Simulation summary

Compound  Space group  System  Theory  Result
ZnW7  No. 67  -  DFT-r2SCAN  atomic volume 16 A^3/atom
AlZn2Cd2LiS6  No. 1  P replacing S (P_S)  the study of a defect (r²SCAN+rVV10, against HSE06's band edges, with one trapped carrier's self-interaction removed)  energy of formation of the defect with the Fermi energy at the gap centre, in the growth limit that favours it 0.85 eV